When Sr4PdZn (space group C2/c) is calculated with DFT (r2SCAN), the dNN(Sr–Pd) is 3.10 Å and the dNN(Sr–Zn) is 3.24 Å.